formula	space group	method	formation energy [eV/atom]	lab value
U$_{4}$Zr$_{5}$C$_{9}$	P$\bar{3}$m1, trigonal	r2SCAN meta-GGA	-0.68	-
LiMgNi$_{2}$Al$_{3}$	I4mm, tetragonal	r2SCAN meta-GGA	-0.39	-
InHf$_{3}$S$_{6}$	Cm, monoclinic	r2SCAN+rVV10	-1.58	-
BaC$_{2}$S$_{2}$O$_{6}$F$_{6}$ (barium trifluoromethanesulfonate)	C2/c, monoclinic	r2SCAN+rVV10	-1.90	-
CsTa3MoSi8N16	Pmm2	r2SCAN meta-GGA	-1.21	-
Cs$_{5}$Y$_{6}$CuSe$_{12}$	P2$_{1}$/m, monoclinic	r2SCAN+rVV10	-1.94	-
D022 NbPd3	I4/mmm	r2SCAN+rVV10	-0.45	-
Cs$_{6}$ICl$_{5}$	P4/mmm, tetragonal	r2SCAN+rVV10	-2.24	-
Sc$_{24}$Mg$_{8}$B$_{32}$F$_{3}$	P3m1, trigonal	r2SCAN meta-GGA	-0.87	-
RbAcTe$_{2}$	R$\bar{3}$m, rhombohedral	HSE06 hybrid DFT	-1.72	-
Pd2CuAg	R-3m	r2SCAN meta-GGA	-0.07	-
Pb$_{2}$NiF$_{6}$	P4$_{2}$/ncm, tetragonal	r2SCAN+U	-2.50	-
NiIrSn3	Pnma	r2SCAN meta-GGA	-0.22	-
LiCu$_{3}$	Pm$\bar{3}$m, cubic	r2SCAN meta-GGA	0.00	-
ZnRh$_{4}$O$_{8}$	Imm2, orthorhombic	HSE06 hybrid DFT	-0.90	-
TaMoTe$_{3}$I	Pmmn, orthorhombic	r2SCAN+rVV10	-0.34	-
LuScTi$_{4}$Ni$_{8}$Pd$_{10}$	P4/mmm, tetragonal	r2SCAN meta-GGA	-0.56	-
Cd$_{13}$TeS$_{12}$	R$\bar{3}$, rhombohedral	r2SCAN+rVV10	-0.70	-
Y$_{5}$Zr$_{16}$N$_{24}$	P$\bar{3}$m1, trigonal	r2SCAN meta-GGA	-1.84	-
Ir (iridium)	P6$_{3}$/mmc, hexagonal	r2SCAN meta-GGA	0.04	-
Mg3GaN	Pm-3m	r2SCAN+rVV10	-0.47	-
Sc$_{3}$In$_{3}$Se$_{4}$S$_{2}$	P$\bar{3}$m1, trigonal	r2SCAN+rVV10	-1.41	-
Cs$_{16}$Ag$_{7}$Bi$_{8}$GaBr$_{48}$	R$\bar{3}$, rhombohedral	HSEsol	-1.24	-
CsCl-type rubidium iodide	-	r2SCAN+rVV10	-1.71	RbI (cubic, Fm-3m): formation enthalpy = -334 kJ/mol (298 K)